Simulation summary

With DFT (r2SCAN), we obtain for huntite-type TmAl3B4O12 a valence-band separation Ev1 − Ev2 of 0.00 eV. With r2SCAN+rVV10, we obtain for C28H40N2 [P-1] a valence-band separation Ev1 − Ev2 of 0.02 eV. With DFT (r2SCAN), we obtain for NbSrH5 [Pnnm] a valence-band separation Ev1 − Ev2 of 0.00 eV. Calculations on Li3NdHo2Te6 [C2/m] with r2SCAN+rVV10 yield a valence-band separation Ev1 − Ev2 of 0.00 eV.